DFT results

CsBiSTe [R3m] was studied in HSE06, where its computed band gap equals 1.8 eV.
Within r²SCAN, orthorhombic CuCaSi₂ [#63] is found to have a computed band gap of 0.0 eV.
hexagonal GaPdU [#189] was studied in r²SCAN, where its computed band gap equals 0.0 eV.
orthorhombic Zn₂HgS₂Te [#44] was studied in HSE06, where its computed band gap equals 1.0 eV.
rhombohedral PtSrBaGe [#160] was studied in HSE12s, where its computed band gap equals 0.0 eV.
Within HSE06, a (100) film of Sc₇Y₃ (thickness ≈ 8 Å, indexed as {110} in the underlying cubic cell) is found to have a computed band gap of 0.0 eV.
A sheet of monoclinic PtSn₂ZrSe₈ [#5] (2 layers thick) was studied in r²SCAN, where its computed band gap equals 1.1 eV.
Within HSE03+SOC, the tetragonal PtCoW₂(100) surface [#139] (5.6 Å thin film) is found to have a computed band gap of 0.0 eV.
Within HSE06, the (10-10) surface of PdNiIn3 [P-3m1] (11.5 Å film) is found to have a computed band gap of 0.0 eV.
the orthorhombic In₂TeS(110) surface [#31] (12.5 Å thin film) was studied in HSE06 (remark: doubtful), where its computed band gap equals 1.6 eV.
The (110) surface of BeGeAs2 [I-42d] (7.6 Å film) was studied in LDA, where its computed band gap equals 0.4 eV.
Within HSE06, the tetragonal Pb₄GeTe₅(110) surface [#79] (7.1 Å thin film) is found to have a computed band gap of 1.7 eV.